Formula & Symmetry & Case & Functional & Remark & Result & observed \\
\hline
La2Ni2In & P4/mbm & (100) surface, 11.3 Å film & r2SCAN meta-GGA & - & γ_surf 1.1 J/m2 & - \\
WReS3Se & Cm & sheet, 1 layer & HSE06+D3(BJ) & doubtful & work function 4.1 eV & - \\
BaSrIrBiO6 & P1 & - & r2SCAN meta-GGA & - & Poisson's ratio from the Hill-averaged bulk and shear moduli 0.389; longitudinal sound speed in the polycrystalline material 4.686 km/s; shear sound speed (polycrystalline) 1.996 km/s; elastic Debye temperature θ_D 273.4 K & - \\
intermetallic CoCu5Sn6 & R-3 & (11-20)-oriented surface, slab thickness = 7.0 Å & HSE03 & doubtful: it includes the strain energy of another functional's geometry & γ_surf 1.0 J/m2 & - \\
Ti2C & I41/amd & Gd substituting for Ti, 1 in 16 & DFT (PBEsol) & - & ΔE_sub 1.8 eV & - \\
C54 TiSi2 & Fddd & Ru substituting for Ti, 1 in 12 & r2SCAN meta-GGA & - & a 4.748 Å; lattice parameter b 8.197 Å; lattice parameter c 8.511 Å; mean dopant-site bond length (CN = 10) 2.664 Å; volume change per atom -1.107 % & - \\
GaAl4P2As3 & I-4m2 & - & DFT-LDA & doubtful: it includes the strain energy of another functional's geometry & enthalpy of formation -0.5 eV per atom & - \\
intermetallic Hf3Zr2Mn & Cmmm & - & HSE06 hybrid DFT & - & calculated E_gap 0.0 eV & - \\
BaPbUCoO6 & F-43m & - & PBEsol+U & doubtful: the cell and its end members may not have kept one structure & energy relative to the composition-weighted average of Ba2UCoO6 and Pb2UCoO6 in their Fm-3m forms 1.188 meV/atom & - \\
La2CoRhO6 & R-3 & - & r²SCAN+rVV10 & doubtful: it includes the strain energy of another functional's geometry & enthalpy of formation -2.5 eV per atom & - \\
Cs3H2F & Immm & (001)-oriented surface, slab thickness = 13.0 Å & BLYP & - & ionization potential (IP) 2.5 eV & - \\
barium yttrium zinc germanide (BaYZn2Ge2) & P63/mmc & Ag substitutional on Zn (AgZn), site fraction 1/12 & DFT (PBEsol) & - & ΔE_sub 0.1 eV & - \\
iridium yttrium bismuth oxide (Ir4YBiO12) & C2/m & - & HISS & - & net magnetic moment μ 0.3 μ_B/atom & - \\
Ca2Mg3Pd & R-3m & Zn substituting for Mg, 8.33% Zn & WC & - & density of states within about 0.4 eV of the Fermi energy 0.632 states/eV per atom & - \\
potassium ruthenium bromide (K2RuBr6) & C2/m & neutral vacant K site (VK), relative to the pure elements, supercell of 36 atoms & r2SCAN meta-GGA & - & energy of formation 4.4 eV & - \\
wurtzite zinc(II) sulfide & - & Te substitutional on S (TeS), 12.5% Te doping & DFT (PBEsol) & - & calculated max. energy gap near E_F 1.517 eV; calculated electronic gap between occupied and empty levels 1.517 eV & undoped ZnS (2H, P63mc): band gap = 3.91 eV (2 K, gap at Gamma) \\
stannite copper cobalt germanium sulfide & - & B substitutional on Ge (BGe), site fraction 1/4 & HSE06 hybrid DFT & not the ground state; doubtful: the moment doesn't fit the electron count, so bands are partly filled on this k-mesh & calculated max. energy gap near E_F 1.150 eV; calculated electronic gap between occupied and empty levels 0.000 eV; total magnetization of the cell 11.5 μB; maximum local spin moment 2.506 μB & - \\
YPdAl & Pnma & (001) surface, 11.5 Å film & HSE06 hybrid DFT & - & density of states within about 0.2 eV of the Fermi energy 0.543 states/eV per atom & - \\
intermetallic Ta3Al2 & P4/mbm & (100)-oriented surface, slab thickness = 13.8 Å & DFT (PBEsol) & - & density of states within about 0.2 eV of the Fermi energy 0.600 states/eV per atom & - \\
intermetallic Mg6InAl & P4/mmm & - & DFT (PBEsol) & - & C33 73.23 GPa; C44 13.44 GPa; Poisson's ratio from the Hill-averaged bulk and shear moduli 0.326 & - \\
Ge3Si7C2 & P3m1 & neutral O interstitial (O_i), relative to the pure elements, supercell of 36 atoms & DFT (PBEsol) & doubtful: the cells may differ in a second way, such as a distortion that only some of them made, so their differences needn't come from the stated change & energy of formation -3.2 eV & - \\
titanium tantalum aluminum carbide (Ti5TaAl2C4) & P-3m1 & neutral vacant Ta site (VTa), supercell size: 48 atoms & PBEsol+DMFT & - & maximum dynamically screened moment of a d shell in the paramagnetic state 0.064 μB; highest instantaneous on-site magnetic moment of the d electrons 1.530 μB & - \\
CsAlH2 & Cmcm & (100) surface, 5.9 Å film & r2SCAN meta-GGA & - & calculated direct gap E_g,dir 0.891 eV & - \\
MgCdIn4O8 & R3m & neutral Mg-on-In antisite (6-fold site), 28-atom cell & r²SCAN+D4 & - & total magnetization of the cell 1 μB; maximum local spin moment 0.239 μB & - \\